DFT results

bare (110) face of tungsten, MoO2Cl2 adsorbed on a full inhibitor layer of butanethiol (bound by BuSH → C4H9S* + ½ H2; 6.1 per nm²), less one molecule per cell,, in-plane cell area 1.48 nm²
functional: r2SCAN+rVV10
remark: it binds more strongly between the inhibitors; the adsorbed precursor is ionized, so this holds only at about one per cell; the reference layer relaxed to a lower form
shortest distance from the molecule's Mo to an inhibitor's H: 2.89 Å
height of the precursor's Mo above the undisturbed layer's top heavy atom: 0.7 Å
net Bader charge of the adsorbed molecule: -0.58 e